{"formula": "monoclinic Na2InCrO4", "sg": "P2/m", "xc": "r2SCAN+U", "DOS effective mass md* of the conduction band [m_e]": 0.41, "conduction band effective density of states Nc at 300 K [per cm³]": 6.6e+18, "CB1–CB2 separation within the CBM spin channel [eV]": 0.18, "hole effective mass mh* [m_e]": 9.4, "DOS effective mass m*_DOS (holes) [m_e]": 13, "VB effective density of states at 300 K [per cm³]": 1.2e+21}
{"formula": "monoclinic RbYP4O12", "sg": "P2_1/c", "xc": "DFT-r2SCAN", "DOS effective mass md* of the conduction band [m_e]": 0.55, "conduction band effective density of states Nc at 300 K [per cm³]": 1e+19, "energy separation between the two lowest conduction bands [eV]": 0.54, "hole effective mass mh* [m_e]": 36, "DOS effective mass m*_DOS (holes) [m_e]": 19, "VB effective density of states at 300 K [per cm³]": 2.1e+21}
{"formula": "triclinic Mn2FeSnO6", "sg": "P1", "xc": "r2SCAN+U", "DOS effective mass md* of the conduction band [m_e]": 3.2, "conduction band effective density of states Nc at 300 K [per cm³]": 1.4e+20, "CB1–CB2 separation within the CBM spin channel [eV]": 0.68, "energy separation to the opposite-spin conduction band minimum [eV]": 1.34, "hole effective mass mh* [m_e]": 2.8, "DOS effective mass m*_DOS (holes) [m_e]": 2.7}
{"formula": "monoclinic MnN4H8Cl2", "sg": "C2/m", "xc": "r2SCAN+rVV10", "DOS effective mass md* of the conduction band [m_e]": 3.6, "conduction band effective density of states Nc at 300 K [per cm³]": 1.7e+20, "CB1–CB2 separation within the CBM spin channel [eV]": 0.01, "hole effective mass mh* [m_e]": 27, "DOS effective mass m*_DOS (holes) [m_e]": 17, "VB effective density of states at 300 K [per cm³]": 1.8e+21}